Computed values

At the r2SCAN+rVV10 level, cubic Ac3O4 in No. 220 shows a largest atomic moment of 0.06 μB, a magnetisation of 0.09 T and a size of the spin polarisation at Fermi level of 67 %.
At the r2SCAN+U level, triclinic SnMnGeO5 in No. 2 shows a largest atomic moment of 4.13 μB, a magnetisation of 0.00 T and a lead of parallel spins over the best other order of -2.7 meV per magnetic atom.
At the r2SCAN+U level, monoclinic V3AlKO8 in No. 8 (remark: the magnetic order is undecided) shows a largest atomic moment of 0.83 μB, a magnetisation of 0.25 T and a lead of parallel spins over the best other order of 0.0 meV per magnetic atom.
According to DFT-r2SCAN, cubic Co4Na3As4 in No. 217 has a largest atomic moment of 1.00 μB, a magnetisation of 0.00 T, a size of the spin polarisation at Fermi level of 0.00 % and a lead of parallel spins over the best other order of -20 meV per magnetic atom.